Computed values

Calculations on hexagonal Laves phase Be2Mo with PBEsol+SOC yield a density of states N(E) averaged over approximately EF ± 0.4 eV of 0.303 states/eV per atom.
With PET-OMAD-S (machine-learned potential), we obtain for Ti2ZrAl5 intermetallic (I4/mmm, #139) (remark: without LO-TO splitting) a highest phonon wavenumber at q = 0 (without LO–TO splitting) of 321 1/cm.
With HISS, we obtain for Y2Mn2FeCoGe4 (C222, #21) a volume per atom of 18.0 A^3/atom.
Calculations on Sr2SeF2 (I4/mmm, #139) with r²SCAN yield a crystal density of 4.709 g/cm^3, a mean NN distance of 2.636 Å, a lattice constant a of 3.987 Å, a lattice parameter c of 12.96 Å and a mean bond length between the Sr site and its 4 nearest neighbours of 2.459 Å.
With DD-RSH-CAM, we obtain for Sr3BrCl5 (Amm2, #38) (lattice fixed to that of Ba3BrCl5) a computed minimum direct energy gap of 7.658 eV.
Calculations on chalcopyrite CuBSe2 with r²SCAN yield a softest optical mode frequency at q = 0 (negative if unstable) of 78.00 1/cm.
Calculations on Rb3K3TeS2Se3 (R3) (-1.5% uniaxial strain along [1-100]) with HSE06 yield a volume per atom of 37.5 A^3/atom.
With SCAN, we obtain for Ir2PdGa3 intermetallic (P4/mmm, #123) ([100], [001] shear strain component = +4.5%) a density of states N(E) averaged over approximately EF ± 0.2 eV of 0.216 states/eV per atom.
Calculations on Sr2Ir3Ag intermetallic (R-3m, #166) with LDA yield a density of states N(E) averaged over approximately EF ± 0.2 eV of 1.022 states/eV per atom.
With LDA, we obtain for Ba2SH2 (P-3m1, #164) (at 6 GPa) a volume per atom of 21.5 A^3/atom.
Calculations on ZrTi3Mo6Cr2 (R3m) (on the lattice of Hf3ZrMo6Cr2) with r²SCAN yield a density of states N(E) averaged over approximately EF ± 0.4 eV of 0.676 states/eV per atom.
Calculations on KMg4Sb3 (potassium magnesium antimonide) (R-3m, #166) with PET-MAD-S 1.6+D3(BJ) (machine-learned potential) yield a second-order elastic constant C44 of 23.27 GPa, a Voigt-Reuss-Hill Poisson ratio ν_VRH of 0.225, an aggregate compressional wave velocity VP of 4.144 km s⁻¹, a polycrystalline transverse sound velocity of 2.469 km s⁻¹ and a ΘD (elastic) of 263.6 K.
Calculations on Pb3Ge5 (Amm2) with PBEsol+SOC yield a density of states N(E) averaged over approximately EF ± 0.2 eV of 0.155 states/eV per atom.
With PET-OMAD-S (machine-learned potential), we obtain for SnGeSSe (R3m, #160) a Voigt–Reuss–Hill shear modulus of 25.63 GPa, a modulus of elasticity (Hill average) of 64.78 GPa, a second-order elastic constant C11 of 90.60 GPa, a second-order elastic constant C12 of 26.34 GPa, a second-order elastic constant C13 of 33.46 GPa and a second-order elastic constant C33 of 53.46 GPa.
Calculations on MgZnO2 (Cmmm) (-1.5% biaxial strain in the (001) plane) with MS1 yield a volume per atom of 12.3 A^3/atom.
Calculations on CuPt-ordered InGaP2 (under biaxial strain of +1% in the (10-10) plane) with HSE06 yield a computed band gap Eg of 1.38 eV. As measured, unstrained Ga0.5In0.5P (CuPt-ordered, R3m) has a band gap of 1.85 eV (298 K, ordered alloy, smallest gap observed).